Calculated properties

Formula & Symmetry & System & Functional & Decrease in kink formation energy upon structural relaxation [meV] & Number of extra broken bonds per kink relative to the straight step (2.94 Å cutoff) \\
\hline
cubic Co & Fm$\bar{3}$m & kink on the close-packed B-type step (triangular microfacet) on the (111) surface, modeled as a stepped and kinked (9 11 5) surface, not reconstructed, inter-kink distance = 6.1 Å, terrace width = 7.1 Å & PBEsol & 24 & 1 \\